{"formula": "monoclinic BiSe₂", "sg": "C2/m, no. 12", "xc": "r²SCAN+D3(BJ)", "hole eff. mass (directional harmonic avg.) [m₀]": 0.245}